a-Al$_{2}$O$_{3}$ (F coverage: 7.2 nm⁻²), reaction MoOCl4 → MoOCl3* + Cl*, in-plane cell area 1.11 nm², pressure of the gas 10 Pa; transition-state theory on optB88-vdW//r²SCAN+rVV10 (remark: r2SCAN+rVV10 missed its lab check on sticking probabilities; includes a rearrangement of the surface; one patch of a glass that a learned potential made; the slab has a lower form; with estimated vibrations); log10(k/s⁻¹) from the adsorbed state at 250 °C: 5.9
amorphous SiO$_{2}$ with 4.1 OH per 100 Å² of surface, reaction O-H* + Ru(PhEt)(Et-chd) → O-Ru(PhEt)(Et-chd·H)* (Ru(PhEt)(Et-chd) = (1-ethyl-1,4-cyclohexadiene)(ethylbenzene)ruthenium) at a full inhibitor layer of acetic acid (bound by AcOH + OH* → C2H3O2* + H2O; 3.4 per nm²), in-plane cell area 1.45 nm², pressure of the gas 10 Pa; transition-state theory on rev-vdW-DF2//r²SCAN+rVV10 (remark: not checked against measurements; a spectator ligand has slipped on or left its metal; an unconfirmed saddle; one patch of a glass that a learned potential made; the slab has a lower form; with estimated vibrations); log10(k/s⁻¹) from the adsorbed state at 250 °C: -14.3
amorphous Si3N4 with 4.3 NH2 and 4.3 NH per nm², carrying the product of Ru(dmbd)(CO)3 → Ru(dmbd)(CO)2* + CO, reaction Ru(dmbd)(CO)2* + H2 → Ru(dmbd)(CO)(H2)* + CO (with the co-reactant's H-H bond parted), 1.16 nm² cell, gas at 10 Pa; transition-state theory on rev-vdW-DF2//r²SCAN+rVV10 (remark: not checked against measurements; its edge-sharing tetrahedra may be unusually reactive; one patch of a glass that a learned potential made; the ligand could probably leave far faster unaided; the slab has a lower form; with estimated vibrations); log10(k/s⁻¹) from the adsorbed state at 250 °C: -9.4
amorphous Ta$_{2}$O$_{5}$ with 4.7 OH per 100 Å² of surface, reaction O-[C4H12NSi]* + Ru(EtCp)2 → O-Ru(EtCp)* + [C4H12NSi]EtCp (Ru(EtCp)2 = bis(ethylcyclopentadienyl)ruthenium) at a full inhibitor layer of bis(dimethylamino)dimethylsilane (bound by SiMe2(NMe2)2 + H* → SiC4H12N* + C2H7N; 3.1 per nm²), less one molecule per cell,, in-plane cell area 1.27 nm², pressure of the gas 10 Pa; transition-state theory on ωB97M-V//r²SCAN+rVV10 (remark: not checked against measurements; from a constrained structure, not a true saddle; one patch of a glass that a learned potential made; the slab has a lower form; with estimated vibrations); log10(k/s⁻¹) from the adsorbed state at 250 °C: -37.5
pristine Mo(110), reaction Mo(CO)6 → Mo(CO)5* + CO* at a full inhibitor layer of benzotriazole (bound by benzotriazole → C6H5N3*; 2.0 per nm²), in-plane cell area 1.54 nm², pressure of the gas 10 Pa; transition-state theory on optB88-vdW//r²SCAN+rVV10 (remark: not checked against measurements; a higher saddle may lie on the way; from a constrained structure, not a true saddle; the inhibitors move aside, over an unknown barrier; with estimated vibrations); log10(k/s⁻¹) from the adsorbed state at 250 °C: 12.7; lg(k$_{rev}$/s⁻¹), T = 250 °C: 4.8; log10 of the site-normalized forward reaction rate in s⁻¹ at 250 °C, treating the reaction as irreversible: 4.1
pristine Cu(111), reaction Hf(NMe2)4 → Hf(NMe2)3* + NMe2* (Hf(NMe2)4 = tetrakis(dimethylamido)hafnium) at a full inhibitor layer of diethyl sulfide (bound by Et2S → C4H9S* + ½ H2; 2.7 per nm²), in-plane cell area 1.48 nm², pressure of the gas 10 Pa; transition-state theory on optB88-vdW//r²SCAN+rVV10 (remark: not checked against measurements; from a constrained structure, not a true saddle; the inhibitors move aside, over an unknown barrier; with estimated vibrations); log10(k/s⁻¹) from the adsorbed state at 250 °C: -3.8
pristine W(110), reaction Si(nPr)Cl3 → SiC3H7Cl* + Cl* + Cl* (in which further bonds part too; Si(nPr)Cl3 = trichloro(propyl)silane), in-plane cell area 1.13 nm², pressure of the gas 10 Pa; transition-state theory on optB88-vdW//r²SCAN+rVV10 (remark: r2SCAN+rVV10 missed its lab check on sticking probabilities; a lower path may exist); log10(k/s⁻¹) from the adsorbed state at 250 °C: 8.2
bare Ru(10-10), reaction BuSH → C4H9S* + H* (by C-H scission; BuSH = butanethiol), 0.92 nm² cell, gas at 10 Pa; transition-state theory on rev-vdW-DF2//r²SCAN+rVV10 (remark: this method missed its lab check on sticking probabilities; its electronic state is in doubt; r2SCAN+rVV10's magnetism here may be an artefact; with estimated vibrations); log10(k/s⁻¹) from the adsorbed state at 250 °C: 7.5
amorphous HfO$_{2}$ with 6.7 OH per 100 Å² of surface, reaction O-H* + Hf(NMe2)4 → O-Hf(NMe2)3* + HNMe2 (Hf(NMe2)4 = tetrakis(dimethylamido)hafnium) at a full inhibitor layer of hexanethiol (bound by HexSH + OH* → C6H13S* + H2O; 4.2 per nm²), less one molecule per cell,, in-plane cell area 1.19 nm², pressure of the gas 10 Pa; transition-state theory on rev-vdW-DF2//r²SCAN+rVV10 (remark: not checked against measurements; an unconfirmed saddle; one patch of a glass that a learned potential made; with estimated vibrations); log10(k/s⁻¹) from the adsorbed state at 250 °C: -2.5
Si(100)-(2×1), with one H on each dimer atom, reaction Si-H* + HfCl4 → Si-Cl* + HfHCl3 at a full inhibitor layer of butylphosphonic acid (bound by BuPO3H2 + H* → PC4H10O3* + H2; 5.1 per nm²), less one molecule per cell,, 1.18 nm² cell, gas at 10 Pa; transition-state theory on rev-vdW-DF2//r²SCAN+rVV10 (remark: not checked against measurements; with estimated vibrations); log10(k/s⁻¹) from the adsorbed state at 250 °C: -4.8
hydroxylated monoclinic ZrO$_{2}$($\bar{1}$11) with 4.5 bridging OH nm⁻², reaction MoCl5 → MoCl4* + Cl* at a full inhibitor layer of (dimethylamino)trimethylsilane (bound by SiMe3(NMe2) + H* → SiC3H9* + C2H7N; 3.0 per nm²), in-plane cell area 1.33 nm², pressure of the gas 10 Pa; transition-state theory on rev-vdW-DF2//r²SCAN+rVV10 (remark: not checked against measurements; from a constrained structure, not a true saddle; the top may be a constrained point on the way into the layer; with estimated vibrations); log10(k/s⁻¹) from the adsorbed state at 400 °C: 2.7